| formula | space group | theory | remark | calculated bandgap [eV] |
|---|---|---|---|---|
| DyCu(TeO3)2Cl | P21/c | r2SCAN+U | 4f levels left out | 2.40 |
| stillwellite-type BaBPO₅ | - | hybrid DFT (HSE06) | - | 7.53 |
| half-Heusler ZrPdPb | F-43m | hybrid DFT (HSE06) | - | 0.52 |
| PbCd₂Ni₆Te₃O₁₈ | P6₃/m | hybrid DFT (HSE06) | - | 3.52 |
| Ba₂Au₄BiSb₃ | P-4m2 | r2SCAN+rVV10 | - | 0.00 |
| CsScF₄ | Cmcm | hybrid DFT (HSE06) | - | 8.42 |
| Na2MnH9 | P-62m | DFT (r2SCAN) | - | 4.14 |
| CsEuO2 | P63/mmc | DFT (r2SCAN) | - | 0.23 |